First-principles data

With r2SCAN+rVV10, we obtain for In₃Tl₄NaBr₈ [R-3m, rhombohedral] a hole mass (in the ab plane) of 0.36 m_e and a hole mass (along c) of 0.35 m_e.
Calculations on Co₂SrCsBr₈ [P-1, triclinic] with r2SCAN+U+rVV10 yield a hole mass (at 6° from c) of 4.2 m_e, a hole mass (at 15° from [1−10]) of 12 m_e and a hole mass (at 21° from [110]) of 20 m_e.
Calculations on TlAsS2 [P21/c] with r2SCAN+rVV10 yield a hole mass (at 13° from a) of 0.73 m_e, a hole mass (at 13° from the normal to the ab plane) of 3.3 m_e and a hole mass (along b) of 3.5 m_e.
With r2SCAN+U, we obtain for Mg5FeO6 [C2/m] a hole mass (along a) of 29 m_e and a hole mass (along b) of 30 m_e.
Calculations on Ba₃P₂S₈ [P-3m1, trigonal] with r2SCAN+rVV10 yield a hole mass (in the ab plane) of 0.53 m_e and a hole mass (along c) of 48 m_e.
Calculations on GeSeCl₂ [Pnna, orthorhombic] with r2SCAN+rVV10 yield a hole mass (along b) of 1.9 m_e, a hole mass (along a) of 1.9 m_e and a hole mass (along c) of 22 m_e.
With r2SCAN, we obtain for inverse spinel Ga₂CuO₄ [P4₁22, tetragonal] a hole mass (along c) of 23 m_e.
With r2SCAN+rVV10, we obtain for BiLa₂K₃S₆ [C2/m, monoclinic] a hole mass (along a) of 2.0 m_e and a hole mass (along b) of 2.1 m_e.
With r2SCAN+rVV10, we obtain for Li2SrCdCl6 [C2/c] a hole mass (at 10° from the normal to the bc plane) of 2.3 m_e, a hole mass (at 10° from c) of 10 m_e and a hole mass (along b) of 13 m_e.
With r2SCAN, we obtain for LiNaH₂ [R-3m, rhombohedral] a hole mass (in the ab plane) of 1.2 m_e and a hole mass (along c) of 1.2 m_e.
With r2SCAN+U, we obtain for BaCrB₂O₆ [P-1, triclinic] a hole mass (at 9° from a) of 1.7 m_e, a hole mass (at 30° from [1−10]) of 3.0 m_e and a hole mass (at 13° from the normal to the ab plane) of 10 m_e.
Calculations on CuGe₁₂Si₁₆P₃ [P1, triclinic] with r2SCAN yield a hole mass (at 18° from [01−1]) of 0.18 m_e, a hole mass (at 18° from [111]) of 0.50 m_e and a hole mass (at 19° from [1−10]) of 2.6 m_e.
With r2SCAN, we obtain for CuMgSe₂O₆ [C2/m, monoclinic] a hole mass (at 3° from the normal to the ab plane) of 14 m_e, a hole mass (along b) of 16 m_e and a hole mass (at 3° from a) of 46 m_e.
With r2SCAN, we obtain for Ba₂PuO₁₀P₂ [C2/m, monoclinic] a hole mass (along b) of 4.2 m_e and a hole mass (at 25° from [101]) of 8.7 m_e.
Calculations on Pt₄CaP₆ [C2/c, monoclinic] with r2SCAN yield a hole mass (at 27° from a) of 0.33 m_e, a hole mass (along b) of 0.39 m_e and a hole mass (at 8° from [101]) of 0.67 m_e.
Calculations on C30H28Cu2N6O12 [P-1] with r2SCAN+rVV10 yield a hole mass (at 5° from a) of 6.0 m_e and a hole mass (at 17° from b) of 20 m_e.
With r2SCAN, we obtain for K₂H₆TeO₁₀Se [C2/c, monoclinic] a hole mass (at 6° from a) of 14 m_e, a hole mass (at 6° from the normal to the ab plane) of 22 m_e and a hole mass (along b) of 32 m_e.
With r2SCAN+rVV10, we obtain for TeO₂ [Pmc2₁, orthorhombic] a hole mass (along c) of 0.72 m_e, a hole mass (along a) of 1.1 m_e and a hole mass (along b) of 7.8 m_e.
Calculations on AcBaSbTe [R3m, rhombohedral] with r2SCAN+rVV10 yield a hole mass (in the ab plane) of 0.54 m_e and a hole mass (along c) of 0.71 m_e.
With r2SCAN+rVV10, we obtain for UIn₂KCl₈ [P2/m, monoclinic] a hole mass (at 5° from the normal to the ab plane) of 3.6 m_e, a hole mass (along b) of 5.8 m_e and a hole mass (at 5° from a) of 18 m_e.
With r2SCAN, we obtain for Rb2PbCeO4 [P2/m] a hole mass (at 2° from a) of 0.56 m_e, a hole mass (along b) of 1.6 m_e and a hole mass (at 2° from the normal to the ab plane) of 4.9 m_e.
Calculations on K2MgZrSe4 [P2/m] with r2SCAN+rVV10 yield a hole mass (at 2° from a) of 0.58 m_e, a hole mass (along b) of 0.73 m_e and a hole mass (at 2° from the normal to the ab plane) of 4.1 m_e.
With r2SCAN, we obtain for Ba₂PdP₂O₈ [C2/m, monoclinic] a hole mass (along b) of 1.6 m_e.
With r2SCAN+rVV10, we obtain for C₁₆H₁₀AgF₆N₄O₂Sb [P-1, triclinic] a hole mass (at 8° from b) of 32 m_e.
With r2SCAN+rVV10, we obtain for C₉H₁₃Cl₂CoNS₂ [P-1, triclinic] a hole mass (at 11° from the normal to the ab plane) of 17 m_e.
With r2SCAN, we obtain for MgCuLaSe₃ [P2₁/m, monoclinic] a hole mass (along b) of 0.46 m_e and a hole mass (at 3° from a) of 3.7 m_e.
With r2SCAN+rVV10, we obtain for Na8OI3Br3 [R-3m] a hole mass (in the ab plane) of 15 m_e and a hole mass (along c) of 3.6 m_e.
Calculations on ZrGeTeSe3 [Cmc21] with r2SCAN+rVV10 yield a hole mass (along c) of 0.26 m_e, a hole mass (along a) of 0.76 m_e and a hole mass (along b) of 1.2 m_e.
With r2SCAN, we obtain for ZnBaOS [Cmcm, orthorhombic] a hole mass (along c) of 0.43 m_e, a hole mass (along b) of 1.5 m_e and a hole mass (along a) of 2.2 m_e.
With r2SCAN, we obtain for Ba₃F₈ [Cm, monoclinic] a hole mass (along a) of 8.3 m_e, a hole mass (along b) of 9.8 m_e and a hole mass (normal to the ab plane) of 26 m_e.
With r2SCAN+rVV10, we obtain for K6OSe2 [P-3m1] a hole mass (in the ab plane) of 10 m_e and a hole mass (along c) of 7.8 m_e.
Calculations on Pr₄K₅Si₄O₁₆F [I-4, tetragonal] with r2SCAN yield a hole mass (in the ab plane) of 23 m_e and a hole mass (along c) of 7.2 m_e.